DFT results

- Ca4MgTe5 (space group R-3m): DFT (PBEsol) θD^el 251.5 K
- monoclinic GaAl3As2Sb2 (space group Cm): DFT (r2SCAN) E_form -0.39 eV/atom
- tetragonal Rb3AgMg4Sb4 (space group I4mm): PET-OMAD-S (machine-learned potential) E_form -0.43 eV/atom
- triclinic Mg4SiGe3N8 (space group P1): optB88-vdW average electron effective mass 0.29 m_e
- monoclinic Ag2Ga2S3Te (space group C2), (001) plane strained biaxially by +3%, remaining dimensions unchanged: hybrid DFT (HSE06) lowest optical-branch frequency at the BZ center (negative for an imaginary mode) 30.69 cm^-1
- orthorhombic Si4CGe3 (space group Amm2): SCAN mean density of states in a window of roughly ±0.2 eV centred on EF 0.058 states/eV per atom
- tetragonal Mg2SeTe (space group P4/mmm), under +1.12% shear between [100] and [001]: DFT (PBEsol) ΔE vs. the undeformed cell 0.309 meV atom⁻¹, shear stress component 0.385 GPa
- LaAlWO6 (space group P312): AM05 average electron effective mass 1.17 m_e